Q: What does ωB97X-D3(BJ) give for gaseous 4-MeC6H4NH2 (name: 4-methylaniline)?
A: The N-H bond length is 1.008 Å, the N-C bond length is 1.402 Å, the shortest C-C bond length is 1.393 Å, the longest C-C bond length is 1.511 Å, the shortest C-H bond length is 1.095 Å and the longest C-H bond length is 1.104 Å.

Task: estimate the ωB97X-D3(BJ) result for gaseous HiPr-fmd⁺ (doublet, cation of: N,N'-diisopropylformamidine).
Answer: N-H bond length 1.022 Å

Q: What does r2SCAN give for an O vacancy with added NH near the interface of amorphous SiO2 on amorphous InGaZnO4 (model 2) (0.5 Å into the amorphous InGaZnO4 from interface 1) (remark: one site in one model; this method missed its lab check)?
A: The N-H bond length (charge state 0) is 1.019 Å, the harmonic N-H stretch wavenumber (charge state 0) is 3431 cm-1, the anharmonic N-H stretch wavenumber (charge state 0) is 3274 cm-1, the harmonic N-D stretch wavenumber (charge state 0) is 2507 cm-1 and the anharmonic N-D stretch wavenumber (charge state 0) is 2423 cm-1.

Task: estimate the r2SCAN result for a regular Si-Si bond with added NH near the interface of SiO2 on Si(001) (model 3) (1.6 Å on the silicon side of interface no. 1) (remark: one site in one model; this method missed its lab check).
Answer: N-H bond length (charge state 0) 1.014 Å, harmonic N-H stretch wavenumber (charge state 0) 3509 cm-1, anharmonic N-H stretch wavenumber (charge state 0) 3359 cm-1, harmonic N-D stretch wavenumber (charge state 0) 2564 cm-1 and anharmonic N-D stretch wavenumber (charge state 0) 2484 cm-1